Compound; Symmetry; Case; Theory; Spread of the onset of absorption between polarisations [eV]; Absorption coefficient at 415 nm [per μm]; Limiting solar efficiency of a film 500 nm thick [%]; Electronic permittivity by independent particles
BaFMgP; P4/nmm; gap: HSE06, wavelength: 415, thickness: 500; r²SCAN with independent particles and HSE06's gap; 0.24; 0.57; 3.3; 5.40